First-principles data

[PBEsol+DMFT] 1T-vanadium(IV) telluride [P-3m1], -0.5% axial strain in the [0001] direction: largest long-lived d-shell local moment in the paramagnetic state = 0.939 μ_B, largest instantaneous d-shell magnetic moment = 2.120 μ_B, quasiparticle mass enhancement factor m*/mb = 1.914
[r2SCAN meta-GGA] zirconium niobium nitride ZrNbN [P4/nmm]: N(E) within ~0.2 eV of EF = 0.465 states/eV per atom, G_Hill = 106.8 GPa, Young's modulus (Voigt–Reuss–Hill average) = 273.7 GPa, second-order elastic constant C11 = 319.5 GPa, second-order elastic constant C12 = 144.6 GPa, second-order elastic constant C13 = 139.5 GPa
[PET-OMat-S (machine-learned potential)] palladium silicide PdSi2 [C2/m] (remark: without LO-TO splitting): ω_max(Γ) = 428 1/cm
[MACE-MPA-0 (machine-learned potential)] lanthanum yttrium scandium oxide LaYSc2O6 [P4/mmm]: E_f = -3.3 eV/atom